* amorphous InGaZnO4 of low density (4.75 g/cm³), Ga atom (bonded to 4 O; 3.19 Å from the defect) at an O vacancy (charge +2; the missing O was bonded to 2 In, 1 Ga and 1 Zn; nearest metals Ga at 2.1 Å, In at 2.2 Å, In at 2.7 Å, Zn at 2.9 Å and Ga at 3.1 Å): DFT (r2SCAN) (remark: such values missed their lab check; a learned potential made the glass; includes a lasting rearrangement of the glass) C_Q(⁷¹Ga) 24.4 MHz, quadrupolar asymmetry parameter ηQ 0.71